DFT results

monoclinic YFeGe₂ [P2₁/m] / r²SCAN / C46: -1.1 GPa
Heusler LuPd2In [Fm-3m] / r²SCAN / C11: 158 GPa / C12: 106 GPa / C44: 56.4 GPa